First-principles data

PBE run on Sr4ScNbSe8 (space group C2/m), at 6 GPa finished: longest Nb bond length in the first coordination shell = 2.555 angstrom, relative volume variation = -10.20 %